Simulation summary

1. bare Cu(111), reaction HfCp(NMe2)3 → Hf(C5H5)(NMe2)2* + NMe2* (HfCp(NMe2)3 = (cyclopentadienyl)tris(dimethylamido)hafnium) at a full inhibitor layer of 1-octanethiol (bound by OctSH → C8H17S* + ½ H2; 6.1 per nm²), 1.48 nm² cell, gas at 10 Pa: transition-state theory on r²SCAN+rVV10 (remark: not checked against measurements; a surface atom is drawn up, over an unknown barrier; from a constrained structure, not a true saddle; its electronic state is in doubt; the final products' energy is unknown; with estimated vibrations) log10 of the net rate per site in s⁻¹, ignoring competing reactions (150 °C) -56.7, log10 of the net rate per site in s⁻¹, ignoring competing reactions (250 °C) -46.9, log10 of the net rate per site in s⁻¹, ignoring competing reactions (350 °C) -40.3
2. amorphous Al2O3 surface bearing 7.2 OH groups per nm², reaction O-H* + MoO2Cl2 → O-MoO2Cl* + HCl at a full inhibitor layer of 1,2-ethanedithiol (bound by ethanedithiol + OH* → C2H5S2* + H2O; 2.7 per nm²), 1.11 nm² surface unit cell, gas-phase pressure of 10 Pa: transition-state theory on optB88-vdW//r²SCAN+rVV10 (remark: not checked against measurements; one patch of a glass that a learned potential made; the slab has a lower form; with estimated vibrations) log10 of the net rate per site in s⁻¹, ignoring competing reactions (250 °C) -5.7, log10 of the net rate per site in s⁻¹, ignoring competing reactions (400 °C) -4.8, log10 of the net rate per site in s⁻¹, ignoring competing reactions (550 °C) -4.2
3. bare Ru(0001), reaction [C2H5O]* + Ru(dmbd)(CO)3 → [C2H5O]Ru(dmbd)(CO)2* + CO (Ru(dmbd)(CO)3 = tricarbonyl(2,3-dimethylbutadiene)ruthenium) at a full inhibitor layer of ethanol (bound by EtOH → C2H5O* + ½ H2; 5.7 per nm²), 1.57 nm² cell, gas at 10 Pa: transition-state theory on optB88-vdW//r²SCAN+rVV10 (remark: not checked against measurements; a spectator ligand has slipped on or left its metal; an unconfirmed saddle; other bonds change too; the separated products may be too high; with estimated vibrations) log10 of the net rate per site in s⁻¹, ignoring competing reactions (150 °C) -24.4, log10 of the net rate per site in s⁻¹, ignoring competing reactions (250 °C) -20.3, log10 of the net rate per site in s⁻¹, ignoring competing reactions (350 °C) -17.5
4. clean Mo(110) surface, reaction Mo(CO)6 → Mo(CO)5* + CO* at a full inhibitor layer of butanoic acid (bound by nPrCOOH → C4H7O* + O* + ½ H2; 3.9 per nm²), less one molecule per cell,, 1.54 nm² surface unit cell, gas-phase pressure of 10 Pa: transition-state theory on r²SCAN+rVV10 (remark: not checked against measurements; a higher saddle may lie on the way; from a constrained structure, not a true saddle; the product can fall back, so it assumes a further step that takes 1 s; with estimated vibrations) log10 of the net rate per site in s⁻¹, ignoring competing reactions (150 °C) 2.6, log10 of the net rate per site in s⁻¹, ignoring competing reactions (250 °C) -0.8, log10 of the net rate per site in s⁻¹, ignoring competing reactions (350 °C) -3.1
5. clean W(110) surface, reaction HfCl4 → HfCl3* + Cl* at a full inhibitor layer of butyl(dimethylamino)dimethylsilane (bound by SiMe2(nBu)(NMe2) → SiC8H20N* + ½ H2; 2.0 per nm²), less one molecule per cell,, 1.48 nm² surface unit cell, gas-phase pressure of 10 Pa: transition-state theory on r²SCAN+rVV10 (remark: not checked against measurements; from a constrained structure, not a true saddle; the rate leaves out the wait in a deeper state, so may be far too fast; the top may be a constrained point on the way into the layer; with estimated vibrations) log10 of the net rate per site in s⁻¹, ignoring competing reactions (150 °C) 4.0, log10 of the net rate per site in s⁻¹, ignoring competing reactions (250 °C) 3.4, log10 of the net rate per site in s⁻¹, ignoring competing reactions (350 °C) 2.9
6. amorphous SiO2 surface bearing 4.1 OH groups per nm², reaction O-[C4H12NSi]* + Hf(NMe2)4 → O-Hf(NMe2)3* + [C4H12NSi]NMe2 (Hf(NMe2)4 = tetrakis(dimethylamido)hafnium) at a full inhibitor layer of bis(dimethylamino)dimethylsilane (bound by SiMe2(NMe2)2 + H* → SiC4H12N* + C2H7N; 2.1 per nm²), less one molecule per cell,, 1.45 nm² surface unit cell, gas-phase pressure of 10 Pa: transition-state theory on rev-vdW-DF2//r²SCAN+rVV10 (remark: not checked against measurements; one patch of a glass that a learned potential made; the reference layer relaxed to a lower form; the slab has a lower form; with estimated vibrations) log10 of the net rate per site in s⁻¹, ignoring competing reactions (150 °C) -17.9, log10 of the net rate per site in s⁻¹, ignoring competing reactions (250 °C) -15.6, log10 of the net rate per site in s⁻¹, ignoring competing reactions (350 °C) -13.9
7. amorphous HfO2 surface bearing 6.7 OH groups per nm², reaction O-H* + Ru(EtCp)(NC4H4) → O-Ru(EtCp)* + pyrrole (Ru(EtCp)(NC4H4) = (ethylcyclopentadienyl)(pyrrolyl)ruthenium), 1.19 nm² surface unit cell, gas-phase pressure of 10 Pa: transition-state theory on optB88-vdW//r²SCAN+rVV10 (remark: r2SCAN+rVV10 missed its lab check on sticking probabilities; one patch of a glass that a learned potential made) log10 of the net rate per site in s⁻¹, ignoring competing reactions (150 °C) -8.3, log10 of the net rate per site in s⁻¹, ignoring competing reactions (250 °C) -3.5, log10 of the net rate per site in s⁻¹, ignoring competing reactions (350 °C) -0.5, log10 of the net rate per site in s⁻¹, ignoring competing reactions (450 °C) -0.1
8. a-Ta2O5 (4.7 OH/nm²) after the reaction O-H* + Ru(tmm)(CO)3 → O-Ru(CO)3(tmm·H)*, reaction Ru(CO)3(tmm·H)* + H2 → Ru(CO)2(tmm·H)(H2)* + CO, 1.27 nm² surface unit cell, gas-phase pressure of 10 Pa: transition-state theory on rev-vdW-DF2//r²SCAN+rVV10 (remark: not checked against measurements; a lower path may exist; one patch of a glass that a learned potential made; the slab has a lower form; with estimated vibrations) log10 of the net rate per site in s⁻¹, ignoring competing reactions (150 °C) -10.0, log10 of the net rate per site in s⁻¹, ignoring competing reactions (250 °C) -7.4, log10 of the net rate per site in s⁻¹, ignoring competing reactions (350 °C) -5.6, log10 of the net rate per site in s⁻¹, ignoring competing reactions (450 °C) -4.3